gaseous YCl2(OSiMe3)⁻, doublet, anion of: dichloro(trimethylsiloxo)yttrium
functional: ωB97X-D3(BJ)
zero-point vibrational energy: 3.183 eV

bixbyite indium(III) oxide, Os on the In site, 6-fold O-coordinated In site, mean distance 2.18 Å, total magnetic moment 2 μB for q = +3 and 3 μB for q = +2, metastable configuration for q = +3
functional: DFT-HSE06
remark: the carrier changes its orbital on the way; such barriers missed their lab check, and real ones can be far lower
height of the crossing point above the initial-state minimum in the configuration coordinate diagram, electron capture at q = +3: 0.53 eV
activation barrier for capture of an electron at charge +3, Marcus model: 0.64 eV

glassy Ga₂O₃, O atom (neighbours Ga at 1.83 Å (which has 4 O), Ga at 1.89 Å (5 O), Ga at 2.14 Å (5 O); 1.59 Å from the defect) at an O vacancy (charge +2; the missing O was bonded to 3 Ga; nearest metals Ga at 1.4 Å, Ga at 2.0 Å, Ga at 2.3 Å, Ga at 2.7 Å and Ga at 3.3 Å), smeared by 1 eV, energy axis anchored to the peak position measured for ZnO
functional: r²SCAN with half a core hole
remark: not checked against measurements; a learned potential made the glass
cross section at the 1st of 2 maxima in the O K-edge NEXAFS spectrum: 0.84 Mb
peak absorption cross section at the oxygen K edge (2nd peak out of 2): 1.19 Mb

a-In-Ga-O (cation ratio In:Ga = 1:2), Ga atom (neighbours O at 1.86, 1.88, 1.89 and 2.05 Å; H at 1.70 Å; nearest metal Ga at 2.78 Å; 1.7 Å from the defect) at an O vacancy holding one H (charge +1; as H on metal; the missing O was bonded to 1 In and 3 Ga; nearest metals Ga at 1.9 Å, Ga at 1.9 Å, Ga at 2.2 Å, In at 2.3 Å and Ga at 3.4 Å)
functional: DFT-r2SCAN
remark: such values missed their lab check; a learned potential made the glass
⁷¹Ga QCC (C_Q): -21.3 MHz
quadrupolar asymmetry: 0.31